DFT results

* Nb8O9N7 (-211) surface (P1): BEEF-vdW, on RPBE's structures adsorption energy ΔE_ads of CO calculated with the BEEF-vdW functional -0.59 eV
* Ni2ZnGe3 (R-3m), (0001) surface: BEEF-vdW, on RPBE's structures adsorption energy ΔE_ads of CO calculated with the BEEF-vdW functional -0.30 eV
* Ag5Os4Re5Hf12 (100) surface (Cmmm): BEEF-vdW, on RPBE's structures adsorption energy ΔE_ads of CO calculated with the BEEF-vdW functional -0.21 eV